First-principles data

Crystal & Space group & Case & Theory & Remark & Surface energy per unit area [J m-2] \\
\hline
Mg₂STe (110) surface & I4̄2d & 4.3 Å film & TPSS & doubtful: it includes the strain energy of another functional's geometry & 0.35 \\
Cu₃Al₅ (100) surface & C2/m & 4.6 Å film & DFT-PBEsol & - & 1.24 \\